Calculated properties

Task: estimate the DFT-r2SCAN result for Ni8Zn3Si13 in R-3, rhombohedral.
Answer: bulk modulus B 163 GPa